Simulation summary

| crystal | symmetry | case | theory | remark | energy of the lowest plasmon for the best-conducting or the mean polarisation [eV] |
|---|---|---|---|---|---|
| orthorhombic scandium hafnium selenide (Sc2HfSe4) | Cmmm | - | r2SCAN+rVV10, for the best-conducting or the mean polarisation | - | 11.07 |
| MgPd2Sn2 | P-4m2 | wavelength: 633, thickness: 10 | PBEsol, for the best-conducting or the mean polarisation | - | 6.90 |
| rhombohedral thorium hafnium zirconium nitride (ThHfZr2N4) | R3m | - | r2SCAN+rVV10, for the best-conducting or the mean polarisation | - | 3.00 |
| Sc4Pd3Pt | Im-3m | wavelength: 633, thickness: 10 | PBEsol, for the best-conducting or the mean polarisation | above a zero of ε1 at 2.41 eV that is too damped to count | 10.69 |